First-principles data

Crystal & Symmetry & Functional & Alloy formation enthalpy from the Fm-3m parent compounds Cu$_{2}$AgSn and Au$_{2}$AgSn [meV/atom] \\
\hline
SnAgAuCu & F-43m, No. 216 & PET-OMat-S (machine-learned potential) & 31.01 \\